Computed values

According to PET-OMat-S (machine-learned potential), a (100) slab of TaMo (space group Cmmm, orthorhombic) (8.0 Å film) has a specific surface energy of 3.03 J/m^2. According to GGA-PBEsol, a (010) slab of Hf2V2CN3 (space group C2/m, monoclinic) (7.7 Å film) has a specific surface energy of 2.84 J/m^2.